Formula	Symmetry	System	Theory	Remark	Result
InAs/In0.3125Al0.6875As0.1875Sb0.8125 heterostructure (substrate: In0.875Al0.125As(001))	-	-	HSE06 with spin–orbit coupling	-	CBM of In0.3125Al0.6875As0.1875Sb0.8125 relative to InAs 1.32 eV; VBM of InAs relative to In0.3125Al0.6875As0.1875Sb0.8125 -0.353 eV; computed band gap of InAs 0.308 eV; computed band gap of In0.3125Al0.6875As0.1875Sb0.8125 1.27 eV
Pmmn RuB2(001) on C2/m AlNbO4(20-1)	-	-	r2SCAN+rVV10	-	shortest interatomic distance across the interface 2.06 angstrom; interface dipole -0.266 eV
Tl2Ge2O7	Fd-3m	-	HSE06 hybrid DFT	-	computed band gap 1.33 eV
P42/mnm ZnF2(110) on R-3m SrCN2(01-12), fit 2	-	-	r2SCAN+rVV10	-	ideal work of separation 0.943 J m-2; shortest interatomic distance across the interface 2.01 angstrom; interface dipole 1.33 eV
titanium gallium nitride (Ti8Ga4N)	Pmmm, orthorhombic	-	r2SCAN meta-GGA	-	atomic volume 15.3 Å³/atom
Ni(111) coating on LiTaO3(10−10)	-	-	r2SCAN+rVV10	-	equilibrium interfacial distance d0 1.71 angstrom
Fd-3m Si(110) on R-3m RbLaO2(10-14), fit 2	-	-	r2SCAN+rVV10 with HSE06 band edges	-	VBM of Si relative to RbLaO2 1.30 eV; CBM of Si relative to RbLaO2 -2.33 eV
H2HfO3	P21/c, monoclinic	-	HSE06 hybrid DFT	-	computed minimum direct band gap 6.69 eV; computed E_gap with SO coupling 6.63 eV
chromium boride (Cr5B6)	Cmmm, orthorhombic	(170) surface	r2SCAN meta-GGA	-	surface energy σ 2.96 J m-2
NbS2Cl2 in bilayer form	-	-	r2SCAN+rVV10	-	out-of-plane interlayer force constant per unit area 46.8 GPa/nm; shear stiffness Ks 11.8 GPa/nm; gap between the layers' outermost nuclei 2.19 angstrom
B2 PrMg(100) grown on cubic CaS(100)	-	-	r2SCAN+rVV10	this method failed a lab check: work of separation	ideal work of separation 1.30 J m-2
tetragonal double perovskite GaO6SbSr2	-	(100) surface	r2SCAN meta-GGA	-	ionisation energy I at the semilocal level 7.02 eV; semilocal electron affinity χ = E_vac − EC 4.77 eV
C15 YNi2(110) grown on cubic SrTiO3(110)	-	-	r2SCAN+rVV10	this method failed a lab check: work of separation	ideal work of separation 2.17 J m-2
magnesium iridium boride (Mg6Ir2B)	Pmm2, orthorhombic	-	r2SCAN meta-GGA	-	density 5.52 g/cc; cohesive energy Ec 3.69 eV atom⁻¹; DOS at the Fermi level 0.326 per eV per atom
hexagonal Ru(10-11) grown on 4H SiC(11-20)	-	-	r2SCAN+rVV10	this method failed a lab check: work of separation	ideal work of separation 4.33 J m-2
cubic GaAs(100) grown on cubic ZnAl2O4(100), coincidence cell 2	-	-	r2SCAN+rVV10	-	shortest interatomic distance across the interface 1.91 angstrom
hexagonal GaN(11-20) grown on orthorhombic Ge2ON2(110)	-	-	r2SCAN+rVV10	-	ideal work of separation 2.89 J m-2; shortest interatomic distance across the interface 1.85 angstrom; interface dipole -0.239 eV
cubic SrO(100) grown on cubic C(100)	-	-	r2SCAN+rVV10	-	shortest interatomic distance across the interface 2.98 angstrom; interface dipole -1.10 eV
Fm-3m LiCl(100) on P-3m1 MgBe2N2(0001)	-	-	r2SCAN+rVV10	-	ideal work of separation 0.289 J m-2; shortest interatomic distance across the interface 2.79 angstrom; interface dipole -0.214 eV
As4BeGa2Si	I-4, tetragonal	-	r2SCAN meta-GGA	-	bulk modulus B0 78 GPa
rock-salt CdO(100)/pyrochlore Gd2Ti2O7(100) heterostructure	-	-	r2SCAN+rVV10 with HSE06 band edges	4f levels left out	VBM of CdO relative to Gd2Ti2O7 0.467 eV; CBM of CdO relative to Gd2Ti2O7 -3.15 eV
rock-salt KF(100)/spinel MgIn2S4(100) heterostructure	-	-	r2SCAN+rVV10 with HSE06 band edges	-	VBM of KF relative to MgIn2S4 -2.41 eV; CBM of KF relative to MgIn2S4 3.26 eV
Ge0.65625Si0.34375/Ge0.09375Si0.90625 heterostructure (substrate: Si0.625Ge0.375(001))	-	-	HSE06 with spin–orbit coupling	-	CBM of Ge0.09375Si0.90625 relative to Ge0.65625Si0.34375 -0.399 eV; VBM of Ge0.65625Si0.34375 relative to Ge0.09375Si0.90625 0.451 eV; computed band gap of Ge0.65625Si0.34375 0.851 eV; computed band gap of Ge0.09375Si0.90625 0.902 eV
fcc Pt(111) grown on β-PbF2(111)	-	-	r2SCAN+rVV10	-	shortest interatomic distance across the interface 2.22 angstrom; interface dipole 0.563 eV